Simulation summary

Zr7Ta2N9 [Fm-3m] was studied in r²SCAN, where its density equals 8.89 g/cm³, its energy above competing phases equals 94 meV/atom, its cohesive energy equals 7.22 eV/atom and its states at Fermi level equals 0.35 per eV per atom.
Within r²SCAN, FN10Si6Y3 [P4bm] (non-spin-polarized) is found to have a density of 4.28 g/cm³ and a cohesive energy of 5.96 eV/atom.
Bi23Cu8GdO48 [C2] was studied in r2SCAN+U, where its density equals 8.66 g/cm³ and its energy above competing phases equals 76 meV/atom.
ordered In0.9375Al0.0625N [I-43m] was studied in r2SCAN+rVV10, where its density equals 6.78 g/cm³, its energy above competing phases equals 25 meV/atom and its cohesive energy equals 3.96 eV/atom.
Sr2Hg5In [Pmmn] was studied in r²SCAN, where its density equals 9.77 g/cm³, its energy above competing phases equals 23 meV/atom, its cohesive energy equals 1.49 eV/atom and its states at Fermi level equals 0.47 per eV per atom.
Within r²SCAN, Hf2IrMn [Fm-3m] is found to have a density of 15.23 g/cm³, an energy above competing phases of 28 meV/atom, a cohesive energy of 6.38 eV/atom and a states at Fermi level of 0.14 per eV per atom.
As measured, Ag3Sb (dyscrasite, Pmm2) has a density of 9.71 g/cm³ (measured specific gravity). Ag3Sb [P63/mmc] was studied in r²SCAN, where its density equals 9.52 g/cm³, its energy above competing phases equals 48 meV/atom, its cohesive energy equals 2.74 eV/atom and its states at Fermi level equals 0.24 per eV per atom.
CHfN2Ti2 [C2/m] was studied in r²SCAN, where its density equals 8.27 g/cm³, its energy above competing phases equals 40 meV/atom, its cohesive energy equals 7.14 eV/atom and its states at Fermi level equals 0.34 per eV per atom.